Compound & Space group & Theory & Refractive index at long wavelengths & Electronic permittivity & Refractive index at 589 nm & Birefringence at long wavelengths & Birefringence at 589 nm & Abbe number \\
\hline
ZnNiP2O7 & P21/c & r²SCAN+U shifted to the HSE06 gap & 1.70 & 2.89 & 1.72 & 0.032 & 0.033 & 68 \\